AbbA–CaaC–AccA–CaaC-stacked 4L GaSe, anion positions in capital letters, lowest atomic plane first by optB86b-vdW (remark: not checked against measurements; sensitive to the choice of valence shells) → distance between neighboring atomic planes at the interface of layers 1 and 2 from the bottom 3.207 angstrom, distance between neighboring atomic planes at the interface of layers 2 and 3 from the bottom 3.241 angstrom, distance between neighboring atomic planes at the interface of layers 3 and 4 from the bottom 3.249 angstrom